First-principles data

(V_O + N) near the interface of polar-oriented GaN with overlying SiO2 (0.7 Å deep in a-SiO2 on Ga-face GaN (0001), interface 1) was studied in HISS (remark: one site in one model; shallow levels aren't counted), where its preferred charge state in the p-type limit (Fermi level at the GaN VBM) equals 1 e and its lowest-energy charge state with the Fermi level at the GaN CBM equals -1 e.

missing N atom near the interface of an Al2SiO5 film on GaN(0001) (1.5 Å deep in GaN from interface 1, the Ga-polar (0001) face of GaN in contact with Al2SiO5, 4-fold Ga coordinated) was studied in HISS (remark: one site in one model; shallow levels aren't counted; the defect moves or rebonds away from this site; includes a wider rearrangement of the stack), where its preferred charge state in the p-type limit (Fermi level at the GaN VBM) equals 3 e and its lowest-energy charge state with the Fermi level at the GaN CBM equals -1 e.

Within HSE06, Mg on Ga's site near the interface of pseudomorphic Al0.25Ga0.75N on GaN(0001) (3.7 Å into the GaN from interface 1, the Ga face, (0001), of GaN against Al0.25Ga0.75N) (remark: one site in one model; shallow levels aren't counted) is found to have a preferred charge state in the p-type limit (Fermi level at the GaN VBM) of 0.00 e and a lowest-energy charge state with the Fermi level at the GaN CBM of -1 e.

a Ga dangling bond with three N back-bonds plus an added F atom near the interface between Si3N4 and GaN(1-100) (at a depth of 0.6 Å in the GaN from interface 1) was studied in HSE06 (remark: one site in one model; shallow levels aren't counted; a lower structure may be missing; the passivant also bonds to other atoms; the carrier is trapped on other atoms nearby), where its preferred charge state in the p-type limit (Fermi level at the GaN VBM) equals 2 e and its lowest-energy charge state with the Fermi level at the GaN CBM equals 0.00 e.

Within HSE06, Mg on Ga's site near the interface of Al2O3 on GaN(0001) (0.6 Å into the GaN from interface 1, the Ga face, (0001), of GaN against Al2O3) (remark: one site in one model; shallow levels aren't counted) is found to have a preferred charge state in the p-type limit (Fermi level at the GaN VBM) of 1 e and a lowest-energy charge state with the Fermi level at the GaN CBM of -1 e.